DFT results

crystal  symmetry  system  functional  theoretical E_g [eV]  lab value
CuPt-ordered InAlP2  R3m  -  PBE+D3(BJ)  1.37  Al0.5In0.5P (alloy, F-43m): smallest direct gap = 2.61 eV (film, 6e+17 carriers per cm³, p-type cladding layer in laser structure, photoreflectance)
InB2N3  #36  -  PBE0@PBE  2.75  -
YInN2  #166  -  HSE06@PBE  2.49  -
InGaO3  #148  under +3.38% shear between [1-100] and [11-20]  PBE0  3.71  unstrained InGaO3 (β-Ga2O3 type, C2/m): band gap = 3.3 eV (approximate)
hexagonal Ge2Sb2Te5  P-3m1  -3% biaxial strain in the (0001) plane, other dimensions held  rev-vdW-DF2  0.00  unstrained Ge2Sb2Te5 (hexagonal, P-3m1): optical gap = 0.5 eV
Mg3ZnS4  Pm-3m  -2.25% biaxial strain in the (001) plane  r2SCAN  0.51  -
ordered Mg0.5Zn0.5SnO3  #146  -  PBEsol  1.96  -
PtAu  #221  -  WC  0.00  Au0.5Pt0.5 (alloy): band gap = 0 eV (metallic, no gap)